{"formula": "wurtzite AlN", "sg": "P63mc", "case": "Si on N's site", "xc": "the study of a defect (r2SCAN, against HSE06's band edges)", "ΔH_f of the defect at E_F = E_VBM + E_g/2 in its most favorable growth limit [eV]": 6.01, "defect emission peak energy [eV]": 2.38, "classical capture barrier [eV]": 2.11}
{"formula": "ThMg₂Sn₂", "sg": "P4/mmm", "case": "(101) slab", "xc": "DFT (r2SCAN)", "surface energy per unit area [J/m²]": 0.84}
{"formula": "Ba₂CuO₂I", "sg": "R3̄m", "xc": "r2SCAN+rVV10", "calculated energy gap [eV]": 2.40}
{"formula": "PtCu₂₆", "sg": "Fm3̄m", "xc": "DFT (r2SCAN)", "formation energy [eV atom⁻¹]": -0.02}